Compound & Case & Theory & Remark & Result \\
\hline
amorphous SiO2 with 2.1 OSiMe3 and 2.1 OH per nm² & surface C atom (bonded to 3 H, and to C of the adsorbate; 1.0 Å above the adsorbate-free surface's top heavy atom) beside reacted EtCOOH (turned into C4H9O2 (with CH3 from the slab, on Si)), coverage 0.69 per nm² & PBEsol ΔSCF on r2SCAN+rVV10 geometries & its lab check passed, but had no case like this; one small patch, and a learned potential made the glass; the surface is metastable, as it has a lower form; other products may be lower & BE(C 1s) relative to E_vac of the surface prior to adsorption (single-line experimental calibration) 289.65 eV \\
4H-SiC (11-20), clean & C atom (bonded to 3 H and N; the lower in binding energy of 2 such) of intact adsorbed SiMe3(NMe2), adsorbed at an areal density of 0.93/nm² & HSE06 ΔSCF on r2SCAN+rVV10 geometries & its lab check passed, but had no case like this; at best metastable, as a reacted form is lower & BE(C 1s) relative to E_vac of the surface prior to adsorption (single-line experimental calibration) 290.87 eV; XPS chemical shift of C 1s from the substrate component 2.98 eV \\
pristine (-111) facet of m-ZrO2 & C atom (in CF; bonded to F, and to O and Zr of the surface) of reacted CF2 (split into CF (on O and Zr) and F (on Zr)), adsorbed at an areal density of 0.75/nm² & PBEsol ΔSCF on r2SCAN+rVV10 geometries & its lab check passed, but had no case like this; other products may be lower; less sure, as electrons probably drifted into a level that the hole pulls down & BE(C 1s) relative to E_vac of the surface prior to adsorption (single-line experimental calibration) 293.31 eV \\
bare C54-phase TiSi2(001) & C atom (bonded to H and 2 C, and to Ti of the surface) of intact adsorbed RuCp2, adsorbed at an areal density of 0.64/nm² & RPBE ΔSCF on r2SCAN+rVV10 geometries & its lab check passed, but had no case like this; the thin slab distorts; the surface is metastable, as it has a lower form; partly dissociated, with a bond stretched by over 18%; a bond of the surface opens & BE(C 1s) relative to the Fermi edge with single-line experimental calibration 283.68 eV \\
clean Si0.5Ge0.5(100)-p(2×2) with buckled dimers & C atom (bonded to 2 H, C and S) of intact adsorbed EtSH, adsorbed at an areal density of 0.82/nm² & HSE06 ΔSCF on r2SCAN+rVV10 geometries & its lab check passed, but had no case like this; one random arrangement of the alloy; less sure, as electrons probably drifted into a level that the hole pulls down & BE(C 1s) relative to E_vac of the surface prior to adsorption (single-line experimental calibration) 290.72 eV \\
hydroxylated anatase TiO2(001), with 4.7 terminal OH per nm² & C atom (in C4H9O; bonded to O and 3 C) of the adsorbed product of the step OH* + tBuOH → OtBu* + H2O, coverage 0.78 per nm² & r2SCAN ΔSCF on r2SCAN+rVV10 geometries & the real surface's full reconstruction is left out; the product may have lower forms & BE(C 1s) relative to E_vac of the surface prior to adsorption (single-line experimental calibration) 291.80 eV \\
clean Pt(111) & C atom (in CO; bonded to O, and to 3 Pt of the surface; one of 2 alike) of the adsorbed product of the step W(CO)5* → W(CO)4* + CO* (earlier: W(CO)6 dissociates at its bond to CO), adsorbed at an areal density of 0.94/nm² & PBEsol ΔSCF on r2SCAN+rVV10 geometries & its lab check passed, but had no case like this; the program warned about the relaxation's electronic state; the product may have lower forms & BE(C 1s) relative to the Fermi edge with single-line experimental calibration 285.86 eV \\
hydroxylated monoclinic HfO2(-111) surface (2.3 terminal OH/nm², 2.3 bridging OH/nm²) & C atom (in C4H11O3Si; bonded to 3 H and C; one of 2 alike) of the adsorbed product of the step O-Si(OEt)3* + H2O → O-Si(OH)(OEt)2* + EtOH (earlier: Si(OEt)4 binds at O-H and loses OEt as EtOH), adsorbed at an areal density of 0.76/nm² & r2SCAN ΔSCF on r2SCAN+rVV10 geometries & its lab check passed, but had no case like this; the product may have lower forms & BE(C 1s) relative to E_vac of the surface prior to adsorption (single-line experimental calibration) 289.70 eV \\
bare, unpassivated (110) RuAl & C atom (bonded to 3 H and Pt; one of 2 alike) of intact adsorbed Pt(MeCp)Me3, adsorbed at an areal density of 1.00/nm² & r2SCAN ΔSCF on r2SCAN+rVV10 geometries & its lab check passed, but had no case like this; partly dissociated, with a bond stretched by over 18%; at best metastable, as a reacted form is lower & BE(C 1s) relative to the Fermi edge with single-line experimental calibration 283.21 eV \\
clean Ru(0001) & C atom (bonded to O and 2 C, and to Ru of the surface; C-O 1.39 Å, C-C 1.46 to 1.51 Å, C-surface Ru 2.32 Å; one of 2 alike) of intact adsorbed Ru(acac)3, adsorbed at an areal density of 0.63/nm² & PBEsol ΔSCF on r2SCAN+rVV10 geometries & its lab check passed, but had no case like this; partly dissociated, with a bond stretched by over 18% & BE(C 1s) relative to the Fermi edge with single-line experimental calibration 285.39 eV \\
(010)-oriented β-Ga2O3 with a hydroxylated surface (terminal OH: 5.8 × 10¹⁴ cm⁻², bridging OH: 5.8 × 10¹⁴ cm⁻²) & C atom (in C2H6GaO; bonded to 2 H, C and Ga) of the adsorbed product of the step O-GaEt2* + H2O → O-GaEt(OH)* + C2H6 (earlier: GaEt3 binds at O-H and loses Et as C2H6), adsorbed at an areal density of 0.73/nm² & PBEsol ΔSCF on r2SCAN+rVV10 geometries & its lab check passed, but had no case like this; the product may have lower forms & BE(C 1s) relative to E_vac of the surface prior to adsorption (single-line experimental calibration) 289.48 eV \\
amorphous Ta2O5 surface at a coverage of 4.7 OH per nm² & C atom (in C2H5Al; bonded to 3 H and C) of the adsorbed product of the step O-H* + O-AlEt2* → (O)2AlEt* + C2H6 (earlier: AlEt3 monomer binds at O-H and loses Et as C2H6), adsorbed at an areal density of 0.79/nm² & PBEsol ΔSCF on r2SCAN+rVV10 geometries & its lab check passed, but had no case like this; one small patch, and a learned potential made the glass; the surface is metastable, as it has a lower form; the product may have lower forms & BE(C 1s) relative to E_vac of the surface prior to adsorption (single-line experimental calibration) 289.07 eV \\
bare, unpassivated (111) Cu2O & C atom (in C2H5; bonded to 2 H and C, and to O of the surface) of reacted GaEt3 (split into C4H10Ga (on O) and C2H5CuO (with CuO from the slab, with no bond to the surface)), adsorbed at an areal density of 0.81/nm² & r2SCAN ΔSCF on r2SCAN+rVV10 geometries & its lab check passed, but had no case like this; another termination may be more stable; the surface is metastable, as it has a lower form; includes a rearrangement of the slab; other products may be lower & BE(C 1s) relative to E_vac of the surface prior to adsorption (single-line experimental calibration) 290.99 eV \\
amorphous Al2O3 with 7.2 OH per nm² & C atom (bonded to 3 H and C; one of 8 alike) of intact adsorbed Hf(OiPr)4, coverage 0.45 per nm² & HSE06 ΔSCF on r2SCAN+rVV10 geometries & its lab check passed, but had no case like this; one small patch, and a learned potential made the glass; the surface is metastable, as it has a lower form & BE(C 1s) relative to E_vac of the surface prior to adsorption (single-line experimental calibration) 289.47 eV \\
clean Cu(111) & C atom (bonded to 3 H and C; one of 3 alike) of intact adsorbed tBuNH2, adsorbed at an areal density of 1.14/nm² & PBEsol ΔSCF on r2SCAN+rVV10 geometries & its lab check passed, but had no case like this; the hole is probably overscreened in this small cell & BE(C 1s) relative to the Fermi edge with single-line experimental calibration 284.82 eV \\
clean Pd(111) & C atom (bonded to O and Mo, and to 2 Pd of the surface) of intact adsorbed Mo(CO)6, adsorbed at an areal density of 0.95/nm² & r2SCAN ΔSCF on r2SCAN+rVV10 geometries & its lab check passed, but had no case like this; at best metastable, as a reacted form is lower & BE(C 1s) relative to the Fermi edge with single-line experimental calibration 285.41 eV \\
bare cubic TaN(100), distorted & C atom (bonded to H, 2 C and Pt) of intact adsorbed Pt(MeCp)Me3, coverage 0.65 per nm² & r2SCAN ΔSCF on r2SCAN+rVV10 geometries & its lab check passed, but had no case like this; the thin slab distorts; the surface is metastable, as it has a lower form; partly dissociated, with a bond stretched by over 18%; the slab is probably too thin, so it may be 0.4 eV off & BE(C 1s) relative to the Fermi edge with single-line experimental calibration 284.92 eV \\
(2×2)-O_fcc/Ir(111) at θ_O = 0.25 & C atom (bonded to O and 3 C) of intact adsorbed tBuOH, adsorbed at an areal density of 0.98/nm² & r2SCAN ΔSCF on r2SCAN+rVV10 geometries & its lab check passed, but had no case like this & BE(C 1s) relative to the Fermi edge with single-line experimental calibration 286.26 eV \\
bare Rh(111) & C atom (bonded to H, 2 C and Hf, and to Rh of the surface) of intact adsorbed HfCp(NMe2)3, coverage 1.01 per nm² & r2SCAN ΔSCF on r2SCAN+rVV10 geometries & its lab check passed, but had no case like this; partly dissociated, with a bond stretched by over 18% & BE(C 1s) relative to the Fermi edge with single-line experimental calibration 284.49 eV \\
bare Co(0001) & C atom (in CH3; bonded to 3 H, and to 3 Co of the surface) of reacted SiMe3(NHSiMe3) (split into C5H16NSi2 (on Co) and CH3 (on Co)), coverage 0.68 per nm² & RPBE ΔSCF on r2SCAN+rVV10 geometries & its lab check passed, but had no case like this; other products may be lower & BE(C 1s) relative to the Fermi edge with single-line experimental calibration 283.93 eV \\
bare zinc-blende ZnS(110) & C atom (bonded to H and 2 C) of intact adsorbed acetylacetone (enol), adsorbed at an areal density of 0.82/nm² & r2SCAN ΔSCF on r2SCAN+rVV10 geometries & its lab check passed, but had no case like this; less sure, as electrons probably drifted into a level that the hole pulls down & BE(C 1s) relative to E_vac of the surface prior to adsorption (single-line experimental calibration) 290.59 eV \\
bare GaN(10-10) & C atom (bonded to H, 2 C and Ru; C-C 1.42 to 1.43 Å, C-Ru 2.13 Å; one of 7 alike) of intact adsorbed RuCp2, coverage 1.01 per nm² & PBEsol ΔSCF on r2SCAN+rVV10 geometries & its lab check passed, but had no case like this; partly dissociated, with a bond stretched by over 18% & BE(C 1s) relative to E_vac of the surface prior to adsorption (single-line experimental calibration) 289.88 eV \\
β-Si3N4(0001) surface with 6.0 OH and 6.0 NH groups per nm² & C atom (in C12H33N4Zr; bonded to 3 H and N; C-N 1.45 Å) of reacted Zr(NEtMe)4 (turned into C12H33N4Zr (with H from the slab, on O)), adsorbed at an areal density of 0.67/nm² & r2SCAN ΔSCF on r2SCAN+rVV10 geometries & its lab check passed, but had no case like this; the surface is metastable, as it has a lower form; other products may be lower & BE(C 1s) relative to E_vac of the surface prior to adsorption (single-line experimental calibration) 290.53 eV \\
clean rutile SnO2(110) & C atom (in C5HF6O2; bonded to O and 2 C; one of 2 alike) of reacted hexafluoroacetylacetone (enol) (split into C5HF6O2 (on Sn) and H (on O)), adsorbed at an areal density of 0.78/nm² & PBEsol ΔSCF on r2SCAN+rVV10 geometries & its lab check passed, but had no case like this; other products may be lower; less sure, as electrons probably drifted into a level that the hole pulls down & BE(C 1s) relative to E_vac of the surface prior to adsorption (single-line experimental calibration) 293.11 eV \\